[vdW-DF-cx] TiFe4Ir (space group F-43m), -2.4% uniaxial deformation along [001]: electronic density of states near the Fermi level (within about 0.2 eV) = 1.194 states/eV per atom, spin polarization near the Fermi level = -7.22 %, maximum local spin moment = 1.629 μB